Computed values

At the r2SCAN+rVV10 level, a freestanding ZrO$_{2}$ membrane with (100) faces and 6 cation layers, derived from the monoclinic P21/c polymorph (2 added O (peroxo) per side per 28 Å² cell) (remark: not checked against measurements) shows an effective coordination number in cation layer 1 from the surface, averaged over both faces of 6.4, an effective coordination number in cation layer 2 from the surface, averaged over both faces of 6.6 and an effective coordination number in cation layer 3 from the surface, averaged over both faces of 6.7.
According to r2SCAN+rVV10, a substrate-free Hf$_{0.5}$Zr$_{0.5}$O$_{2}$ film with a thickness of 5 cation layers, cut parallel to the (100) plane of the polar Pca21 crystal (c-axis polarization, alternating hafnium and zirconium planes, uncovered surfaces) (remark: not checked against measurements) has an effective coordination number in cation layer 1, counted from the positively polarized surface of 4.8, an effective coordination number in cation layer 2, counted from the positively polarized surface of 6.0, an effective coordination number in cation layer 3, counted from the positively polarized surface of 6.3, an effective coordination number in cation layer 4, counted from the positively polarized surface of 6.0 and an effective coordination number in cation layer 5, counted from the positively polarized surface of 4.8.
At the r2SCAN+rVV10 level, a substrate-free HfO$_{2}$ film with a thickness of 5 cation layers, cut parallel to the (111) plane of the polar Pca21 crystal (c-axis polarization, per 45 Å² cell: 1 extra F⁻ on the positive side, 1 extra H⁺ on the negative side) (remark: not checked against measurements) shows an effective coordination number in cation layer 1, counted from the positively polarized surface of 5.8, an effective coordination number in cation layer 2, counted from the positively polarized surface of 6.8, an effective coordination number in cation layer 3, counted from the positively polarized surface of 6.8, an effective coordination number in cation layer 4, counted from the positively polarized surface of 6.8 and an effective coordination number in cation layer 5, counted from the positively polarized surface of 5.9.
According to r2SCAN+rVV10, a free-standing (10-10) film of 6 cation layers cut from wurtzite (P63mc) AlN (2×1 cell, with 2 HCl taken up on each face per 31 Å² cell) (remark: not checked against measurements) has an effective coordination number in cation layer 1 from the surface, averaged over both faces of 3.9, an effective coordination number in cation layer 2 from the surface, averaged over both faces of 4.0 and an effective coordination number in cation layer 3 from the surface, averaged over both faces of 4.0.
According to r2SCAN+rVV10, free-standing wz-GaN(0001) (bulk space group P6_3mc, thickness of 6 cation layers) (2×2 surface unit cell, area 35 Å², 3 F⁻ added to the positively charged face and an equal number of H⁺ to the negatively charged face) (remark: not checked against measurements) has an effective coordination number in cation layer 1, counted from the positively polarized surface of 4.2, an effective coordination number in cation layer 2, counted from the positively polarized surface of 4.0, an effective coordination number in cation layer 3, counted from the positively polarized surface of 4.0, an effective coordination number in cation layer 4, counted from the positively polarized surface of 4.0, an effective coordination number in cation layer 5, counted from the positively polarized surface of 4.0 and an effective coordination number in cation layer 6, counted from the positively polarized surface of 4.0.
At the r2SCAN+rVV10 level, the 5-cation-layer CeO$_{2}$(111) slab (fluorite, Fm-3m) in vacuum (after adsorption of 1 NH$_{3}$ per 51 Å² on each of the two surfaces) (remark: not checked against measurements) shows an effective coordination number in cation layer 1 from the surface, averaged over both faces of 7.2, an effective coordination number in cation layer 2 from the surface, averaged over both faces of 8.0 and an effective coordination number in cation layer 3 from the surface, averaged over both faces of 8.0.